TASK predicts that missing O atom with S added, near the boundary of amorphous Al2O3 on amorphous InGaZnO4 (1.2 Å deep in a-Al2O3, measured from interface 1) (remark: one site in one model; one charge is only metastable; the glass itself may hold the carrier; the same calculation in HSE06 missed its lab check) has an ε(+2/0) − E_VBM, a-InGaZnO4 of 0.19 eV and an ε(+1/0) − E_VBM, a-InGaZnO4 of 0.08 eV.

HISS gives interstitial H atom in the vicinity of the a-SiO2/a-InGaZnO4 interface (amorphous InGaZnO4 layer, 1.9 Å away from interface 2, bonded to 1 oxygen when the charge is +1 and to 1 zinc when it is -1) (remark: one site in one model; one charge is only metastable; the H stays a proton, with its electrons on the stack's own atoms; the same calculation in HSE06 missed its lab check) an ε(+1/0) − E_VBM, a-InGaZnO4 of 4.90 eV.